First-principles data

Crystal & Symmetry & System & Functional & Remark & Result \\
\hline
wurtzite GaN & - & $\mathrm{As_{N}}$-$\mathrm{V_{Ga}}$ complex, q = -2, S = 1/2, approximate Cs symmetry & r2SCAN on HSE06 geometries & - & spin population summed over all As atoms 0.32 electrons; spin population summed over all Ga atoms 0.15 electrons; spin population summed over all N atoms 0.53 electrons \\
zincblende GaAs & #216 & $\mathrm{V_{Ga}}$ defect, net charge -1, S = 1 spin state, roughly trigonal (C_3v) & DFT-HSE06 & probably depends on the cell's size & spin population summed over all As atoms 1.73 electrons; spin population summed over all Ga atoms 0.27 electrons \\